We ran HSE06-D3(BJ)//r²SCAN+rVV10 on the reaction B(CH3)3(g) → B(CH3)2* + CH3* (dissociative adsorption; B(CH3)2 goes to the Si rest atom and CH3 to the Si adatom) at an adatom and the nearest rest atom (bare Si and bare Si) on clean Si(111)-2×2 with adatoms (1.54 nm² cell) (remark: not checked against measurements) and found that its E<sub>ads</sub> of the unreacted molecule (negative = bound) is -0.74 eV and its E<sub>rxn</sub> (product vs. separated reactants) is -1.93 eV.
We ran HSE06-D3(BJ)//r²SCAN+rVV10 on the reaction N-H* + Si(NCO)4 → N-Si(NCO)3* + HNCO (first ligand exchange) on β-phase Si<sub>3</sub>N<sub>4</sub>(0001) at coverages of 6.0 NH<sub>2</sub> nm⁻² and 6.0 NH nm⁻² (1.50 nm² supercell) (remark: not checked against measurements) and found that its binding energy of the reactant to the surface (negative if bound) is -0.79 eV, its reaction energy from separated reactants to separated products is -0.63 eV, its E(adsorbed products before desorption) − E(separated reactants) is -1.11 eV and its energy change on desorption of the product molecule (adsorbed → gas) is 0.48 eV.
When the reaction O-H* + Cr(acac)3 → O-Cr(acac)2* + Hacac (first ligand exchange) on α-cristobalite SiO<sub>2</sub>(101) surface with a single-silanol density of 4.9 nm⁻² (1.63 nm² surface cell) is calculated with HSE06-D3(BJ)//r²SCAN+rVV10 (remark: not checked against measurements; a structure isn't fully relaxed), the E<sub>ads</sub> of the unreacted molecule (negative = bound) is -1.49 eV, the reaction energy from separated reactants to separated products is -0.10 eV, the energy of the separated products relative to the separated reactants, at the best site found is -0.69 eV and the energy of reaction from isolated reactants to adsorbed products, before any product desorbs is -1.41 eV.
We ran rev-vdW-DF2//r²SCAN+rVV10 on the reaction O-H* + MgCp2 → O-Mg(C5H5)* + CpH (first ligand exchange) on bixbyite In<sub>2</sub>O<sub>3</sub>(111) ALD starting surface with 3.4 bridging hydroxyls (OH) per nm² (1.78 nm² surface cell) (remark: not checked against measurements) and found that its E<sub>ads</sub> of the unreacted molecule (negative = bound) is -1.34 eV, its reaction energy from separated reactants to separated products is -0.99 eV, its energy of reaction from isolated reactants to adsorbed products, before any product desorbs is -1.52 eV and its energy needed to release the adsorbed product into the gas phase is 0.53 eV.
We ran RPBE//r²SCAN+rVV10 on the etch step (*Ge)2(*GeI)GeI + HI(g) → (*Ge)2GeI2 + *GeHI (HI breaking the Ge-Ge dimer bond) on I-terminated Ge(100)-(2×1) (one I per dimer atom) (1.28 nm² surface cell) (remark: not checked against measurements) and found that its adsorption energy ΔE<sub>ads</sub> of the unreacted species (more negative = more strongly bound) is 0.04 eV and its energy of reaction (infinitely separated reactants to product) is 2.11 eV.
When the etch step *GaF + HCl(g) → *GaF-Cl + H (on 1 N) (HCl splitting its H-Cl bond) on GaN(10-10), with one F on each top Ga and one H on each top N (0.99 nm² cell) is calculated with RPBE//r²SCAN+rVV10 (remark: not checked against measurements), the adsorption energy ΔE<sub>ads</sub> of the unreacted species (more negative = more strongly bound) is -0.02 eV and the energy of reaction (infinitely separated reactants to product) is 1.14 eV.
When the reaction O-SiH2(NEt2)* + H2O → O-SiH2(OH)* + HNEt2 (co-reactant's ligand exchange; following O-H* + SiH2(NEt2)2 → O-SiH2(NEt2)* + HNEt2; the grafted Si is bonded to one O of the surface) on hydroxylated α-Al<sub>2</sub>O<sub>3</sub>(0001), with 15.3 bridging OH per nm² (1.37 nm² supercell) is calculated with HSE06-D3(BJ)//r²SCAN+rVV10 (remark: not checked against measurements), the binding energy of the reactant to the surface (negative if bound) is -0.64 eV, the reaction energy from separated reactants to separated products is -0.26 eV, the E(separated products) − E(separated reactants) at the best site found is -0.33 eV, the E(adsorbed products before desorption) − E(separated reactants) is -0.90 eV and the energy change on desorption of the product molecule (adsorbed → gas) is 0.64 eV.
We ran ωB97M-V//r²SCAN+rVV10 on the reaction NH3(g) → NH2* + H* (dissociative adsorption) at the two atoms of one dimer (bare C and bare C) on diamond(001)-2×1 with H on all other surface sites (1.01 nm² surface cell) (remark: not checked against measurements) and found that its E<sub>ads</sub> of the unreacted molecule (negative = bound) is -0.23 eV and its E<sub>rxn</sub> (product vs. separated reactants) is -3.02 eV.
We ran r²SCAN+rVV10 on the reaction In(CH3)3(g) → In(CH3)2* + CH3* (dissociative adsorption; In(CH3)2 goes to the P atom and CH3 to the In atom) at two bonded surface atoms (bare In and bare P) on InP (111)A (clean, 2x2 reconstruction) (1.80 nm² surface cell) (remark: not checked against measurements) and found that its E<sub>ads</sub> of the unreacted molecule (negative = bound) is -0.99 eV and its E<sub>rxn</sub> (product vs. separated reactants) is -1.77 eV.
When the ligand transfer F* + HCOOH → HCOO* + HF, which hands HCOO to a top Zr atom (originally bonded to 5 F and 3 O) on fluorinated monoclinic ZrO2(-111), with 18.0 F per nm² (1.33 nm² cell) is calculated with ωB97M-V//r²SCAN+rVV10 (remark: not checked against measurements; the starting site has a lower form; the surface is metastable, as it has a lower form), the adsorption energy E<sub>ads</sub> prior to reaction, with negative values for exothermic adsorption is -1.24 eV, the energy of reaction from the isolated reactants to the adsorbed products, without desorption is -0.38 eV and the ΔE (separated reactants → separated products, most stable surface structure found) is -0.49 eV.
We ran r²SCAN+rVV10 on the reaction O-SiH3* + H2O → O-SiH2(OH)* + H2 (co-reactant's ligand exchange; following O-H* + SiH3(NiPr2) → O-SiH3* + HNiPr2; the grafted Si is bonded to two O of the surface) on hydroxylated monoclinic HfO2(-111), with 2.3 terminal OH and 2.3 bridging OH per nm² (1.31 nm² cell) (remark: not checked against measurements) and found that its binding energy of the reactant to the surface (negative if bound) is -1.43 eV and its reaction energy from separated reactants to separated products is -1.73 eV.
When the ligand transfer F* + TiCl4 → Cl* + TiFCl3, which hands Cl to a top Hf atom (originally bonded to 6 F) on non-crystalline HfF<sub>4</sub> (1.39 nm² surface cell) is calculated with RPBE//r²SCAN+rVV10 (remark: not checked against measurements; one site of one small amorphous model), the adsorption energy E<sub>ads</sub> prior to reaction, with negative values for exothermic adsorption is 0.54 eV, the reaction energy from the separated reactants to the separated products is 0.08 eV, the energy of reaction from the isolated reactants to the adsorbed products, without desorption is 0.45 eV and the energy of the desorbed gaseous product relative to its adsorbed state is -0.36 eV.
We ran r²SCAN+rVV10 on the reaction NH3(g) → NH2* + H* (dissociative adsorption; NH2 goes to the In atom and H to the N atom) at two bonded surface atoms (bare In and bare N) on clean GaN(10-10) surface (1.32 nm² surface cell) (remark: not checked against measurements) and found that its E<sub>ads</sub> of the unreacted molecule (negative = bound) is -1.69 eV and its E<sub>rxn</sub> (product vs. separated reactants) is -2.05 eV.
We ran r²SCAN+rVV10 on the etch step CF3I(g) → CF3 (on 1 O) + I (on 1 Ge) (CF3I breaking its C-I bond) on rutile-structured GeO<sub>2</sub> (110) surface without adsorbates (1.07 nm² surface cell) (remark: not checked against measurements; sensitive to the slab's thickness) and found that its adsorption energy ΔE<sub>ads</sub> of the unreacted species (more negative = more strongly bound) is -0.77 eV and its energy of reaction (infinitely separated reactants to product) is -1.90 eV.
We ran r²SCAN+rVV10 on the reaction O-H* + Ta(NMe2)5 → O-Ta(NMe2)4* + HNMe2 (first ligand exchange) on anatase TiO<sub>2</sub>(001) with a terminal hydroxyl coverage of 4.7 OH/nm² (1.28 nm² surface cell) (remark: not checked against measurements; charge probably enters the slab's conduction band, so it's sensitive to the k-mesh and method) and found that its E<sub>ads</sub> of the unreacted molecule (negative = bound) is -0.86 eV.
We ran HSE06-D3(BJ)//r²SCAN+rVV10 with a CCSD(T) cluster correction on the reaction GeH3SiH3(g) + H* → GeH3* + SiH4(g) (exchange with a surface group; the molecule's Ge atom gives one of its own H atoms to the leaving group, and takes the surface's) at a surface Ge atom next to Si on H-covered Si(001)-2×1 (2.36 nm² cell) (remark: not checked against measurements) and found that its binding energy of the reactant to the surface (negative if bound) is -0.49 eV, its reaction energy from separated reactants to separated products is -0.54 eV, its E(adsorbed products before desorption) − E(separated reactants) is -0.83 eV and its energy change on desorption of the product molecule (adsorbed → gas) is 0.29 eV.
We ran ωB97M-V//r²SCAN+rVV10 on the etch step Br2(g) → Br (on 1 O) + Br (on 1 Ti) (Br2 breaking its Br-Br bond) on TiO<sub>2</sub> termination of the clean tetragonal SrTiO<sub>3</sub>(001) surface (1.21 nm² surface cell) (remark: not checked against measurements) and found that its adsorption energy E<sub>ads</sub> prior to reaction, with negative values for exothermic adsorption is -0.47 eV and its product energy with respect to the separated reactants is -0.84 eV.